Calculated properties

| formula | case | theory | activation entropy at 298 K and 1 bar (from separated reactants, doublet path) [J/(mol K)] | zero-point contribution to the activation enthalpy (from separated reactants, doublet path) [kJ/mol] |
|---|---|---|---|---|
| gas-phase reaction MoCl5 + C6H5OH → Mo(OC6H5)Cl4 + HCl | second reactant: a molecular model of a phenolic hydroxyl; surface modeled: an oxidised carbon mask, or a resist | ωB97X-D3(BJ) | -185.3 | -11.2 |